DFT results

Formula  Symmetry  Theory  Remark  E_f [eV per atom]
tetragonal Zn3Ag4  I4/mmm  DFT-HSE06  doubtful: it includes the strain energy of another functional's geometry  0.0
monoclinic Au2Ca3Sr4  C2/m  BEEF-vdW  doubtful: it includes the strain energy of another functional's geometry  -0.4
WPd7Pt  Imm2  DFT-PBEsol  -  -0.2
tetragonal Pt5Ru  P4/mmm  DFT-r2SCAN  -  0.0
trigonal Cs2SnCl6 (cesium hexachlorostannate)  P-3m1  r2SCAN+SOC  -  -1.8
orthorhombic Al4PtPd11  Amm2  DFT-PBEsol  -  -0.7
Pd2Te2SeS  P3m1  rev-vdW-DF2  doubtful: it includes the strain energy of another functional's geometry  -0.3
monoclinic Bi3ScSe6  P2_1/m  DFT-r2SCAN  -  -0.7
monoclinic Co4Mo3NbSi4  Pm  PET-OMat-S (machine-learned potential)  -  -0.6
rhombohedral Sn4CuCo  R-3m  DFT-PBEsol  -  -0.1
MgZr3Pt2PdIn2  Amm2  DFT-r2SCAN  -  -0.8
tetragonal Cr5Mo4  I4/mmm  MS1  doubtful: it includes the strain energy of another functional's geometry  0.2
monoclinic Sn4Sr4O11  Pm  DFT-PBEsol  -  -2.2
cubic Np4S3O  Pm-3m  DFT-r2SCAN  -  -2.0
triclinic RuZrHf5S  P1  DFT-PBEsol  -  -0.4
monoclinic ZrCu2Tl2S4  C2/m  DFT-r2SCAN  -  -0.9
monoclinic NaPSe3  C2/m  revTPSS  doubtful: it includes the strain energy of another functional's geometry  -0.5
monoclinic Ba2GeAs2  P2_1/c  DFT-PBEsol  -  -0.9
hexagonal Li3Ba3SbBi2  P-62m  MACE-MPA-0 (machine-learned potential)  -  -0.8
cubic V3Te  Pm-3n  r2SCAN-L  -  -0.1
rhombohedral Zn6Au8Pd  R-3  SevenNet-0 (machine-learned potential)  -  -0.2
ZrNb2MoN4  P3m1  DFT-PBEsol  -  -1.2
BaCa2MgSe4  Cmcm  DFT-r2SCAN  -  -2.1
monoclinic PbSnAgYS4  P2/m  BEEF-vdW  -  -0.9
tetragonal ordered PdIn0.5Al0.5  P4/mmm  DFT-PBEsol  -  -0.7
Sr2ZnGe2OS6  P-421m  DFT-HSE06  -  -1.4
monoclinic In8Pt4Sr3Ba  Cm  DFT-r2SCAN  doubtful: it includes the strain energy of another functional's geometry  -0.8
hexagonal Sr3Na3AsSb2  P-62m  PET-MAD-S 1.6 (machine-learned potential)  -  -1.1
La6Al7  R-3m  r2SCAN+rVV10  -  -0.4
orthorhombic SnAu2SrSe4  I222  DFT-PBEsol  -  -0.6
orthorhombic Co5Mn  Amm2  DFT-PBEsol  doubtful  0.0
rhombohedral InSc2S  R-3m  DFT-r2SCAN  -  -1.3